Computed values

| Formula | Space group | Case | Functional | Remark | Total magnetic moment per cell [μ_B] |
|---|---|---|---|---|---|
| In2Ga6Se7S | P3m1, No. 156 | Cl_Se center (site 3 of 7), 1 out of 21 | HSE06+D3(BJ) | doubtful | 1 |